## α-cristobalite SiO2(101) with 4.9 single silanols per nm², etch step (*O)3SiF + CF2(g) → (*O)2SiF-CF2-*O (CF2 inserting into the Si-O back bond), 1.63 nm² cell
transition-state theory on HSE06-D3(BJ)//r2SCAN+rVV10 with a CCSD(T) cluster correction results
remark: r2SCAN+rVV10 missed its lab check on barriers
log10 of the rate of passage through the TS in s⁻¹ per free site from the gas-phase reactant at 1 Torr and 25 °C: -12.7
log10 of the rate of passage through the TS in s⁻¹ per free site from the gas-phase reactant at 1 Torr and 250 °C: -6.9
log10 of the rate of passage through the TS in s⁻¹ per free site from the gas-phase reactant at 1 Torr and 600 °C: -3.6
log10 of the elementary-step rate constant in s⁻¹ from the adsorbed state at T = 25 °C: -7.9
log10 of the elementary-step rate constant in s⁻¹ from the adsorbed state at T = 250 °C: 0.3
log10 of the elementary-step rate constant in s⁻¹ from the adsorbed state at T = 600 °C: 4.6

## Cl-terminated Si(001)-(2×1) under −1.5% in-plane strain, reaction SiCl2(g) + Cl* → SiCl3* (insertion in a surface bond) at a surface Si atom, 2.29 nm² supercell
transition-state theory on ωB97M-V//r2SCAN+rVV10 results
remark: not checked against measurements
log rate (base 10, s⁻¹ per free site) with the gas at 1 Torr as the initial state, at 400 °C: -1.5
log rate (base 10, s⁻¹ per free site) with the gas at 1 Torr as the initial state, at 600 °C: -0.8
log rate (base 10, s⁻¹ per free site) with the gas at 1 Torr as the initial state, at 800 °C: -0.4
log rate (base 10, s⁻¹ per free site) with the gas at 1 Torr as the initial state, at 1000 °C: -0.1
log10 k_ads→TS (k in s⁻¹) at 400 °C: 7.1
log10 k_ads→TS (k in s⁻¹) at 600 °C: 8.1

## Si₀.₅Ge₀.₅(100)-(2×1) with its dimer atoms each bearing one F, etch step (*Ge)2SiF2 + HF(g) → (*Ge)SiF3 + *GeH (HF breaking the Si-Ge back bond; once the site has reacted with 1 F2), Si site with initial d(Si–F) = 1.58, 1.59 Å and d(Si–Ge) = 2.37, 2.37 Å, 1.22 nm² supercell
transition-state theory on r2SCAN+rVV10 results
remark: this method missed its lab check on barriers; one random arrangement of the alloy
lg(r/s⁻¹) per free surface site at 25 °C, starting from the gas at a pressure of 1 Torr: -10.6
lg(r/s⁻¹) per free surface site at 250 °C, starting from the gas at a pressure of 1 Torr: -5.1
lg(r/s⁻¹) per free surface site at 600 °C, starting from the gas at a pressure of 1 Torr: -2.0
log10 k_ads→TS (s⁻¹) at 25 °C, adsorbed state as reactant: -9.1
log10 k_ads→TS (s⁻¹) at 250 °C, adsorbed state as reactant: 0.0
log10 k_ads→TS (s⁻¹) at 600 °C, adsorbed state as reactant: 4.8

## Cl-terminated Ge(100)-(2×1), one Cl per dimer atom, etch step Cl2(g) → Cl (on its neighbour Ge) + Cl (on the site's own Ge), with the surface's Ge-Ge (the named bond) parted (the first reaction of Cl2 near the Ge-Ge back bond of (*Ge)2GeCl2; once the site has reacted with 1 Cl2), 1.28 nm² supercell
transition-state theory on r2SCAN+rVV10 results
remark: this method missed its lab check on barriers; another bond may react more easily; includes the strain of a crowded layer
lg(r/s⁻¹) per free surface site at 25 °C, starting from the gas at a pressure of 1 Torr: -1.3
lg(r/s⁻¹) per free surface site at 250 °C, starting from the gas at a pressure of 1 Torr: 0.4
lg(r/s⁻¹) per free surface site at 600 °C, starting from the gas at a pressure of 1 Torr: 1.4
log10 k_ads→TS (s⁻¹) at 25 °C, adsorbed state as reactant: 4.9
log10 k_ads→TS (s⁻¹) at 250 °C, adsorbed state as reactant: 7.8

## β-Si₃N₄(0001) slab capped with 6.0 NH₂/nm² and 6.0 NH/nm², etch step (*N)2(*NH)SiF + H2S(g) → (*N)2SiF(SH)···*NH2 (H2S adding across the Si-N back bond (to *NH)), cell area 1.50 nm²
transition-state theory on HSE06-D3(BJ)//r2SCAN+rVV10 with a ωB97M-V cluster correction results
remark: r2SCAN+rVV10 missed its lab check on barriers
log10 of the rate of passage through the TS in s⁻¹ per free site from the gas-phase reactant at 1 Torr and 25 °C: -19.4
log10 of the rate of passage through the TS in s⁻¹ per free site from the gas-phase reactant at 1 Torr and 250 °C: -10.4
log10 of the rate of passage through the TS in s⁻¹ per free site from the gas-phase reactant at 1 Torr and 600 °C: -5.6
log10 of the elementary-step rate constant in s⁻¹ from the adsorbed state at T = 25 °C: -14.2
log10 of the elementary-step rate constant in s⁻¹ from the adsorbed state at T = 250 °C: -3.5
log10 of the elementary-step rate constant in s⁻¹ from the adsorbed state at T = 600 °C: 2.1